Task: estimate the PBEsol result for O substituting for N (site 2 of 2) in Hf8CN4 [R-3m] (1 in 8).
Answer: electronic DOS in a window of about ±0.4 eV centered on the Fermi energy 0.444 states/eV per atom

Task: estimate the EV93 result for a neutral carbon interstitial defect (C_{i}) in SrZnBi2 [I4/mmm] (32-atom simulation cell).
Answer: electronic DOS in a window of about ±0.4 eV centered on the Fermi energy 0.267 states/eV per atom

Task: estimate the vdW-DF3-opt2 result for Sc2ZrNi4Si4 [Immm].
Answer: electronic DOS in a window of about ±0.4 eV centered on the Fermi energy 0.524 states/eV per atom

Task: estimate the AM05+U result for a germanium substitutional on phosphorus (Ge_{P}) (site 2 of 6) in WMo3P6As2 [Cm] (1 of 18 replaced).
Answer: electronic DOS in a window of about ±0.4 eV centered on the Fermi energy 0.213 states/eV per atom

Q: What does LDA give for Ir2Co2PtAl5 [P-1]?
A: The electronic DOS in a window of about ±0.4 eV centered on the Fermi energy is 0.395 states/eV per atom.

Task: estimate the r2SCAN result for a copper substitutional on aluminum (Cu_{Al}) in Ni5Al2Ge [C2/m] (1 of 8 replaced) (remark: doubtful: the average over energy may be far from the value at the Fermi level itself, and can even change the other way).
Answer: electronic DOS in a window of about ±0.4 eV centered on the Fermi energy 0.581 states/eV per atom

Task: estimate the HSE06 result for YCu3Al2 [Cmmm].
Answer: electronic DOS in a window of about ±0.4 eV centered on the Fermi energy 0.323 states/eV per atom

Task: estimate the r2SCAN result for a neutral Ru vacancy in Zr2RuPd [P4/mmm] (32-atom cell).
Answer: electronic DOS in a window of about ±0.4 eV centered on the Fermi energy 0.816 states/eV per atom

Task: estimate the HISS result for Rh3Si [I4/mcm].
Answer: electronic DOS in a window of about ±0.4 eV centered on the Fermi energy 0.527 states/eV per atom

Task: estimate the r2SCAN+SOC result for neutral antisite platinum on the silicon sublattice (Pt_{Si}) (9-fold site) in Pt2NiSi4 [R-3m] (28-atom simulation cell).
Answer: electronic DOS in a window of about ±0.4 eV centered on the Fermi energy 0.338 states/eV per atom

Task: estimate the HSE06 result for Mn3Al4 [I4/mmm].
Answer: electronic DOS in a window of about ±0.4 eV centered on the Fermi energy 0.282 states/eV per atom, spin polarization near the Fermi level -19.43 % and max. atomic spin moment ms 3.502 μ_B

Task: estimate the LDA result for a titanium substitutional on aluminum (Ti_{Al}) in MoAl12 [Im-3] (with 8.33% titanium).
Answer: electronic DOS in a window of about ±0.4 eV centered on the Fermi energy 0.493 states/eV per atom

Task: estimate the vdW-DF3-opt1 result for a neutral niobium vacancy (V_{Nb}) (site 2 of 3) in Nb5Ge [Cmmm] (24-atom simulation cell).
Answer: electronic DOS in a window of about ±0.4 eV centered on the Fermi energy 0.950 states/eV per atom

Task: estimate the AM05 result for Ba3CaCo2Na2N2 [Fmmm].
Answer: electronic DOS in a window of about ±0.4 eV centered on the Fermi energy 0.595 states/eV per atom

Q: What does PBEsol give for a hafnium substitutional on tantalum (Hf_{Ta}) (site 2 of 3) in TiTa3Mo4 [P4/mmm] (1 of 12 replaced)?
A: The electronic DOS in a window of about ±0.4 eV centered on the Fermi energy is 1.032 states/eV per atom.

Q: What does SG4 give for a neutral Y interstitial in YB [R-3m] (28-atom cell)?
A: The electronic DOS in a window of about ±0.4 eV centered on the Fermi energy is 0.633 states/eV per atom.